When a Mo_{Ti} center in rutile TiO2 (P42/mnm) (spin magnetic moments of 2 and 3 μB in charge states 0 and -1, respectively, metastable in charge state 0) is calculated with r2SCAN (remark: depends on the cell's size; such energies were too low in their lab check), the vertical defect-to-conduction-band transition energy, initial charge -1 is 0.73 eV.